First-principles data

Ba4Zn3Ge (Pmm2), neutral Zn-on-Ge antisite, 32-atom cell by HSE06 → density of states within about 0.4 eV of the Fermi energy 0.737 states/eV per atom
MgTiIrPt (I-4m2), (100) surface plane, 6.2 Å film by r2SCAN+SOC (remark: doubtful: it includes the strain energy of another functional's geometry) → surface energy σ 2.10 J m⁻²
LiSn3BiTe5 (R3m), (11-20) surface, 4.4 Å film by HSE06 → calculated Eg 1.56 eV
Ti2CuAl3 (P63/mmc) by SevenNet-0 (machine-learned potential) → formation energy per atom -0.42 eV atom⁻¹
K2HOBr (P21/m), (010) surface plane, 6.3 Å film by MACE-MPA-0 (machine-learned potential) → surface energy σ 0.29 J m⁻²
HfZrVS6 (R3), sheet, 1 layer by rVV10 → formation energy per atom -1.31 eV atom⁻¹
RuCo4Al5 (P4/mmm), (110) surface plane, 8.1 Å film by r2SCAN → density of states within about 0.2 eV of the Fermi energy 0.697 states/eV per atom
PbCO2Cl (C2/m), C-site P (P_C), 1 in 8 by HSE06 (remark: doubtful: the cell's symmetry or starting geometry may have kept it from a lower structure) → calculated widest band gap in the vicinity of the Fermi level 2.309 eV, calculated occupied-unoccupied gap 1.781 eV, max. atomic spin moment ms 0.089 μB
Fe2GaAl (Fm-3m), neutral Fe-on-Al antisite, 32-atom cell, from the pure elements by SCAN+rVV10 (remark: doubtful: it includes the strain energy of another functional's geometry) → formation energy 1.22 eV
NbMnCoGa (F-43m) by LDA (remark: doubtful: it includes the strain energy of another functional's geometry) → formation energy per atom -0.27 eV atom⁻¹
La2Ni3Ge (P-6m2) by PET-OMat-S (machine-learned potential) → lowest optical phonon frequency at Γ (imaginary shown as negative) 74.76 cm-1
K2PtAs2 (Cmcm), (100) surface, 12.6 Å film by HISS → IP 2.80 eV